First-principles data

PBEsol on HSE06 geometries gives a pair made of the O vacancy and Mg substituting for Hf in hafnium zirconate (space group Pc) (polar orthorhombic polymorph, (001) planes occupied alternately by hafnium and zirconium, net charge -1, electron spin 1/2, at the oxygen position averaging 2.11 Å from 2 Hf and 1 Zr, symmetry close to C1) a net spin on all the Hf atoms of 0.19 electrons, a net spin on all the Mg atoms of 0.11 electrons, a net spin on all the O atoms of 0.36 electrons and a net spin on all the Zr atoms of 0.34 electrons.
DFT-HSE06 predicts that a pair made of Y substituting for Hf and Sr substituting for Hf in ferroelectric orthorhombic hafnium dioxide (defect charge 0, electron spin 1/2, point symmetry ~C1) (remark: a lower, rearranged state exists; the electron may be partly the host's own) has a net spin on all the Hf atoms of -0.04 electrons, a net spin on all the O atoms of 1.03 electrons, a net spin on all the Sr atoms of 0.00 electrons and a net spin on all the Y atoms of 0.00 electrons.